Computed values

Calculations on Nb substituting for In in Ni3In [P63/mmc] (1 in 6) with HSE (remark: doubtful) yield a substitutional energy of -0.09 eV.
With HSE, we obtain for Ti substituting for Hf (Ti_Hf) in Hf2CoAl8 [No. 123] (1-in-8 replacement) (remark: doubtful: it includes the strain energy of another functional's geometry) a substitutional energy of 0.14 eV.
Calculations on Pb substituting for Al (Pb_Al) in Ca3AuAl3Ge2 [No. 157] (1-in-9 replacement) with GGA-PBEsol yield a substitutional energy of 0.82 eV.
Calculations on Y substituting for Ca (Y_Ca) in Ca2RuIr3Si4 [No. 115] (1-in-8 replacement) with GGA-PBEsol yield a substitutional energy of -0.89 eV.
Calculations on Ga substituting for Si (Ga_Si) in ordered LaNiGe0.5Si0.5 [No. 99] (1-in-4 replacement) with vdW-DF-cx (remark: doubtful: it includes the strain energy of another functional's geometry) yield a substitutional energy of 0.47 eV.
Calculations on Ti substituting for W (Ti_W) in Bi2WO6 [No. 41] (1-in-4 replacement) with GGA-PBEsol (remark: doubtful: two programs disagree under PBEsol) yield a substitutional energy of 1.17 eV.
Calculations on P substituting for Se (P_Se) (site 2 of 5) in ordered SnS0.75Se1.25 [No. 156] (1-in-15 replacement) with HSE06+D3(BJ) (remark: doubtful: it includes the strain energy of another functional's geometry) yield a substitutional energy of 2.23 eV.
With MACE-MPA-0 (machine-learned potential), we obtain for Co substituting for Ag (Co_Ag) in LaAgCdP2 [No. 156] (1-in-9 replacement) a substitutional energy of 0.38 eV.